GaInScN3 (#9), neutral vacancy on the In sublattice, 36-atom supercell by HSE06 -> calculated gap between filled and empty levels 1.439 eV, net spin moment of the cell 3 μB, largest spin moment on one atom 0.681 μB
BiAuAg2Ca4 (#166) by r2SCAN -> formation energy -0.6 eV/atom
SrY4In5 (P4/mmm), (101) surface, 11.1 Å film by r2SCAN -> surface energy 1.1 J/m2
Sr2SnO2S2 (C2/m), (010) surface, 5.7 Å film by HSE06 -> mean distance to the nearest neighbour 2.251 Å, distance between the film's outermost nuclei 4.848 Å, shortest distance between two atoms 1.904 Å
KRbN4 (#12), (010) facet, 6.7 Å thick by SOGGA -> density of states within about 0.2 eV of the Fermi level 0.699 states/eV per atom
CoTa (#194), (10-10) facet, 4.3 Å thick by mBEEF -> work function 4.3 eV
Rh8Cu (I4/mmm), (110) surface, 16.9 Å film by BEEF-vdW (remark: doubtful: it includes the strain energy of another functional's geometry) -> surface energy 2.2 J/m2
NbLaSr2N4 (#31), neutral native La interstitial, 32-atom supercell by r2SCAN (remark: doubtful) -> calculated widest gap near the Fermi level 1.365 eV
TmCo2Ge2 (I4/mmm), (100) surface, 3.9 Å film by PET-OMat-S (machine-learned potential) -> surface energy 1.5 J/m2
Ti8N4O (#115), neutral vacancy on the N sublattice (site 1 of 3), 26-atom supercell, referenced to the pure elements by r2SCAN -> formation energy 3.8 eV
Al3In5PSb7 (#6), neutral vacancy on the In sublattice (site 4 of 5), 32-atom supercell, referenced to the pure elements by r2SCAN (remark: doubtful) -> formation energy 2.9 eV
Ta3Nb5 (P4/mmm), neutral Ta vacancy (site 2 of 2), 32-atom cell, Nb-rich by r2SCAN -> formation energy 3.0 eV